{"formula": "TlCu2MoCl8 (thallium copper molybdenum chloride)", "sg": "P-1, No. 2", "xc": "r²SCAN+U+rVV10", "effective mass of holes at 6° to the c-axis [mₑ]": 2.9, "hole mass 4° off the a-axis [mₑ]": 13}
{"formula": "Sc2TaWC4 (scandium tantalum tungsten carbide)", "sg": "P2/m, No. 10", "xc": "r2SCAN meta-GGA", "mean atomic volume [Å3/atom]": 11.4}
{"formula": "Ti2FeAs (titanium iron arsenide)", "sg": "P21/m, No. 11", "xc": "r2SCAN meta-GGA", "Ti 3d orbital occupancy per atom": 3.0, "Ti 3d-band center vs. E_F (occupied states) [eV]": -1.78, "Fe 3d orbital occupancy per atom": 6.8, "Fe 3d-band center vs. E_F (occupied states) [eV]": -2.22, "As 4s orbital occupancy per atom": 1.6, "As 4s-band center vs. E_F (occupied states) [eV]": -12.19}
{"formula": "Sc5Rh4Si6 (scandium rhodium silicide)", "sg": "Immm, No. 71", "xc": "r2SCAN meta-GGA", "Sc 3d orbital occupancy per atom": 1.9, "Sc 3d-band center vs. E_F (occupied states) [eV]": -2.02, "Rh 4d orbital occupancy per atom": 8.4, "Rh 4d-band center vs. E_F (occupied states) [eV]": -3.03, "Si 3p orbital occupancy per atom": 3.0, "Si 3p-band center vs. E_F (occupied states) [eV]": -3.35}
{"formula": "C18H20Cu2I2N2O4S2", "sg": "P-1, No. 2", "xc": "r²SCAN+rVV10", "C 2p orbital occupancy per atom": 2.6, "centre of gravity of the occupied C 2p states with respect to the top of the valence band [eV]": -6.60, "O 2p orbital occupancy per atom": 4.6, "centre of gravity of the occupied O 2p states with respect to the top of the valence band [eV]": -5.18, "S 3p orbital occupancy per atom": 3.9, "centre of gravity of the occupied S 3p states with respect to the top of the valence band [eV]": -4.15}
{"formula": "Ba2Pt4Sn3As (barium platinum tin arsenide)", "sg": "P-4m2, No. 115", "xc": "r2SCAN meta-GGA", "plasma energy ħω_p [eV]": 3.94, "Fermi velocity v_F (rms) [×10⁵ m/s]": 5.31, "figure of merit ρ_0λ [×10⁻¹⁶ Ω m²]": 18.0, "ħω_p,min [eV]": 2.04, "ω_p,max [eV]": 4.60, "electrical resistivity times electron mean free path (ρ·λ) for transport along the best axis [×10⁻¹⁶ Ω m²]": 12.8}
{"formula": "SrEuCd2Pb2", "sg": "P3m1", "xc": "HSE06 hybrid DFT", "computed energy gap [eV]": 0.00}
{"formula": "SrMnIrAs2 (strontium manganese iridium arsenide)", "sg": "I-4m2, No. 119", "xc": "r2SCAN meta-GGA", "magnitude of the Mn spin magnetic moment with spin-orbit coupling [μ_B]": 3.54}